1. Cs₂Cu₃IrF₁₂ (R3̄m, No. 166): r2SCAN+U magnitude of the Cu spin magnetic moment with spin-orbit coupling 0.80 μ_B, total spin magnetization with SOC 1.68 μB per formula unit
2. Ba2MgSn (Fm-3m): r2SCAN calculated energy gap including spin-orbit interaction 0.00 eV
3. YAgSe₂ (P3̄m1, No. 164): r2SCAN cell volume per atom 24.1 Å3/atom
4. Ca₂Ge₂Sb (P4/mbm, No. 127): r2SCAN+rVV10 magnitude of CQ(Ge) 50.9 MHz, highest Ge NQR frequency 8.38 MHz, principal EFG component Vzz at the Sb site -35.8 ×10²¹ V/m², EFG asymmetry parameter η at the Sb site 0.00, magnitude of CQ(Sb) 470 MHz, highest Sb NQR frequency 141 MHz